DFT results

r²SCAN with half a core hole gives an O atom (of a hydroxyl; neighbours Zn at 2.03 Å (which has 4 O), Zn at 2.11 Å (4 O), Zn at 2.12 Å (4 O); H at 0.971 Å; 0.97 Å from the defect) at interstitial H (charge +1; as a hydroxyl; nearest metals Zn at 2.5 Å, Zn at 2.6 Å, Zn at 2.6 Å, In at 2.7 Å and In at 3.2 Å) in reduced-density amorphous InGaZnO$_{4}$ (ρ = 5.24 g cm⁻³) (smeared by 1 eV, energy axis anchored to the peak position measured for ZnO) (remark: such values missed their lab check; a learned potential made the glass; includes a lasting rearrangement of the glass) an O K-edge absorption threshold (taken at a cross-section of 0.25 Mb) of 533.88 eV, a centre of gravity of the oxygen K-edge X-ray absorption spectrum over 528–548 eV of 539.85 eV, a position of the 1st of 2 absorption peaks at the O K edge of 539.2 eV and an energy of the 2nd of 2 peaks in the O K-edge XANES of 541.2 eV.